First-principles data

## MgZn2Sb2 (P-3m1)
HSE06 results
lowest ω_opt(Γ) (< 0 if imaginary): 48.01 cm-1

## Sc3InO4Cl2Br2 (Fmm2)
r2SCAN+D3(BJ) results
conduction-band effective mass: 0.78 m0

## LaNiZnGe (R3m)
r2SCAN results
calculated energy band gap: 0.0 eV

## Au2N2C2SO (Pm)
DD-r2SCANH results
calculated minimum direct band gap: 3.712 eV

## LaLuNb2O8 (Cm)
r2SCAN results
mean high-frequency relative permittivity: 4.839
directionally averaged long-wavelength refractive index: 2.200

## KLiCdS2 (P3m1)
PBEsol+D3(BJ) results
directionally averaged hole effective mass (harmonic mean): 0.624 m0

## V3ZnC2 (P6_3/mmc)
PBEsol results
remark: without LO-TO splitting
ω_max(Γ): 710 cm-1

## Ba2PbF6 (Immm), -0.8% biaxial strain in the (010) plane
HSE06+BSE results
binding energy E_bind of the lowest momentum-direct exciton: 1.530 eV
spectral position of the lowest-energy bright exciton: 5.175 eV
index of refraction at 589 nm (excitons included): 1.723

## Ga4B3As7 (R3m)
B3PW91 results
calculated minimum direct band gap: 1.393 eV

## MgCd3S2Se2 (R3m)
PBEsol results
lowest ω_opt(Γ) (< 0 if imaginary): 28.70 cm-1

## ZrMo5C6 (P4/mmm)
rMS-RPBEl results
remark: doubtful: it includes the strain energy of another functional's geometry
formation energy from the elements: 0.0 eV per atom

## IrAgSn4 (P4/mmm)
HSE06 results
average DOS within approximately ±0.4 eV of the Fermi level: 0.370 states/eV per atom
Γ-point frequency of the computational cell's topmost phonon branch: 166.7 cm-1

## MnGa4 (Im-3m), ε_biax = +2% in the (001) plane
r2SCAN+SOC results
net spin moment: 0.0 μB per atom

## Zr5Ru (Cmmm)
HSE06 results
average DOS within approximately ±0.2 eV of the Fermi level: 0.700 states/eV per atom

## Sc4P3S (Cmmm)
HSE06 results
elastic Debye temperature θ_D: 583.6 K

## HgAlSCl (P3m1)
r2SCAN results
conduction-band effective mass: 0.37 m0